r2SCAN+rVV10 predicts that HfZrPtTe4S2 [Cm] has a formation energy per atom of -0.85 eV per atom.